Simulation summary

Compound  System  Theory  Remark  Result
InGaZnO₄ in a low-density amorphous state at 5.24 g/cm³  In atom (neighbours O at 2.09, 2.10 and 2.15 Å; H at 1.75 Å; nearest metal Ga at 3.05 Å; 1.75 Å from the defect) at an O vacancy holding one H (charge 0; as H on metal; the missing O was bonded to 2 In and 2 Zn; nearest metals In at 2.1 Å, Zn at 2.4 Å, In at 2.4 Å, Zn at 2.6 Å and Ga at 4.1 Å)  LAK on r2SCAN geometries  a learned potential made the glass; this form is never the stable one in HSE06  s contribution to the local spin moment in the PAW sphere 0.031 electrons; p component of the local spin magnetization in the PAW sphere 0.022 electrons; local d spin magnetization in the PAW sphere 0.000 electrons
amorphous oxide of Ga and Zn in the atomic ratio 1:2  O atom (neighbours Ga at 1.79 Å (which has 3 O), Zn at 1.94 Å (4 O), Zn at 1.97 Å (4 O); 2.81 Å from the defect) at an O vacancy (charge +1; the missing O was bonded to 1 Ga and 3 Zn; nearest metals Ga at 1.6 Å, Zn at 2.0 Å, Zn at 2.2 Å, Zn at 2.3 Å and Zn at 3.2 Å)  LAK on r2SCAN geometries  a learned potential made the glass; this form is never the stable one in HSE06  s contribution to the local spin moment in the PAW sphere 0.005 electrons; p component of the local spin magnetization in the PAW sphere 0.079 electrons
amorphous InGaZnO_x (In/Ga/Zn molar ratio 1/1/4)  H atom (neighbours Zn at 1.68 Å (which has 3 O), Zn at 1.70 Å (3 O); nearest O at 2.22 and 2.37 Å; H at 2.27 Å) at an O vacancy holding two H (charge +1; as two H on metals; the missing O was bonded to 1 In and 3 Zn; nearest metals Zn at 1.8 Å, Zn at 1.9 Å, Zn at 2.1 Å, In at 2.6 Å and Ga at 3.2 Å)  HSE06 on r2SCAN geometries  a learned potential made the glass; this form is never the stable one in HSE06  s contribution to the local spin moment in the PAW sphere 0.168 electrons
amorphous InGaZnO_x (In/Ga/Zn molar ratio 1/4/1)  O atom (neighbours Ga at 1.82 Å (which has 4 O), Ga at 1.94 Å (5 O), Ga at 1.95 Å (4 O); 4.22 Å from the defect) at an O vacancy holding one H (charge 0; as H on metal; the missing O was bonded to 1 In and 3 Ga; nearest metals Ga at 1.8 Å, Ga at 2.0 Å, Ga at 2.4 Å, In at 2.5 Å and Ga at 3.3 Å)  r2SCAN meta-GGA  a learned potential made the glass; this form is never the stable one in HSE06  s contribution to the local spin moment in the PAW sphere 0.009 electrons; p component of the local spin magnetization in the PAW sphere 0.061 electrons
amorphous InGaZnO_x (In/Ga/Zn molar ratio 1/3/6)  H atom (neighbours Zn at 1.73 Å (which has 3 O), Ga at 1.85 Å (3 O); nearest O at 2.55 and 2.77 Å) at an O vacancy holding one H (charge 0; as H on metal; the missing O was bonded to 1 Ga and 3 Zn; nearest metals Ga at 1.8 Å, Zn at 1.9 Å, Zn at 2.4 Å, Zn at 2.7 Å and Ga at 2.9 Å)  r2SCAN meta-GGA  a learned potential made the glass; it may ionize in a larger cell; this form is never the stable one in HSE06  s contribution to the local spin moment in the PAW sphere 0.022 electrons
amorphous In-Ga-Zn oxide (In:Ga:Zn = 4:2:3)  In atom (neighbours O at 2.09, 2.11, 2.16, 2.18 and 2.20 Å; nearest metal In at 3.22 Å; 4.87 Å from the defect) at an O vacancy (charge +1; the missing O was bonded to 3 In; nearest metals In at 1.9 Å, In at 2.2 Å, In at 2.3 Å, Ga at 3.0 Å and Zn at 3.1 Å)  r2SCAN meta-GGA  a learned potential made the glass; it may ionize in a larger cell; this form is never the stable one in HSE06  s contribution to the local spin moment in the PAW sphere 0.004 electrons; p component of the local spin magnetization in the PAW sphere 0.002 electrons; local d spin magnetization in the PAW sphere 0.001 electrons
amorphous oxide of In and Ga in the atomic ratio 1:5  In atom (neighbours O at 2.09, 2.12, 2.17, 2.22, 2.24 and 2.32 Å; nearest metal Ga at 3.21 Å; 3.74 Å from the defect) at an O vacancy holding one H (charge 0; as H on metal; the missing O was bonded to 1 In and 2 Ga; nearest metals In at 1.9 Å, Ga at 2.0 Å, Ga at 2.3 Å, Ga at 3.2 Å and Ga at 3.6 Å)  HSE06 on r2SCAN geometries  a learned potential made the glass; this form is never the stable one in HSE06  s contribution to the local spin moment in the PAW sphere -0.001 electrons; p component of the local spin magnetization in the PAW sphere -0.001 electrons; local d spin magnetization in the PAW sphere 0.000 electrons
amorphous oxide of In and Zn in the atomic ratio 2:1  In atom (neighbours O at 2.13, 2.17, 2.18 and 2.18 Å; nearest metal Zn at 3.11 Å; 2.03 Å from the defect) with the most spin in its sphere at an O vacancy holding one H (charge 0; as H on metal; the missing O was bonded to 2 In and 1 Zn; nearest metals In at 2.0 Å, In at 2.0 Å, Zn at 3.0 Å, Zn at 3.3 Å and In at 3.7 Å)  r2SCAN meta-GGA  a learned potential made the glass; it may ionize in a larger cell; this form is never the stable one in HSE06  s contribution to the local spin moment in the PAW sphere 0.143 electrons; p component of the local spin magnetization in the PAW sphere 0.089 electrons; local d spin magnetization in the PAW sphere 0.002 electrons
amorphous InGaZnO_x (In/Ga/Zn molar ratio 1/2/1)  O atom (neighbours Ga at 1.87 Å (which has 3 O), Zn at 1.96 Å (4 O), Zn at 2.08 Å (4 O), In at 2.18 Å (6 O); 2.85 Å from the defect) at an O vacancy (charge +1; the missing O was bonded to 3 Ga; nearest metals Ga at 1.8 Å, Ga at 1.9 Å, Ga at 2.1 Å, Zn at 2.7 Å and Ga at 3.6 Å)  HSE06 on r2SCAN geometries  a learned potential made the glass; this form is never the stable one in HSE06  s contribution to the local spin moment in the PAW sphere 0.007 electrons; p component of the local spin magnetization in the PAW sphere 0.054 electrons
amorphous In-Ga-Zn oxide (In:Ga:Zn = 3:1:2)  Ga atom (neighbours O at 1.78, 1.86 and 1.88 Å; nearest metal Zn at 2.68 Å; 1.92 Å from the defect) with the most spin in its sphere at an O vacancy (charge +1; the missing O was bonded to 1 In, 1 Ga and 2 Zn; nearest metals Ga at 1.9 Å, Zn at 2.0 Å, Zn at 2.4 Å, In at 2.6 Å and In at 3.4 Å)  LAK on r2SCAN geometries  a learned potential made the glass; this form is never the stable one in HSE06  s contribution to the local spin moment in the PAW sphere 0.049 electrons; p component of the local spin magnetization in the PAW sphere 0.075 electrons; local d spin magnetization in the PAW sphere 0.020 electrons
amorphous oxide of Ga and Zn in the atomic ratio 5:1  O atom (neighbours Ga at 1.78 Å (which has 4 O), Ga at 1.82 Å (4 O); 2.51 Å from the defect) at an O vacancy holding two H (charge +1; as unbonded H and H on metal; the missing O was bonded to 3 Ga; nearest metals Ga at 1.7 Å, Ga at 2.1 Å, Ga at 2.5 Å, Ga at 3.0 Å and Ga at 3.4 Å)  r2SCAN meta-GGA  a learned potential made the glass; this form is never the stable one in HSE06  s contribution to the local spin moment in the PAW sphere 0.002 electrons; p component of the local spin magnetization in the PAW sphere 0.067 electrons
amorphous In-Ga-Zn oxide (In:Ga:Zn = 1:3:2)  O atom (neighbours Ga at 1.85 Å (which has 4 O), Ga at 1.88 Å (5 O), In at 2.18 Å (5 O); 2.32 Å from the defect) at interstitial H (charge 0; as H on metal; nearest metals In at 2.2 Å, Ga at 2.7 Å, Ga at 2.9 Å, Zn at 3.0 Å and Zn at 3.0 Å)  HSE06 on r2SCAN geometries  a learned potential made the glass; this form is never the stable one in HSE06  s contribution to the local spin moment in the PAW sphere 0.003 electrons; p component of the local spin magnetization in the PAW sphere 0.060 electrons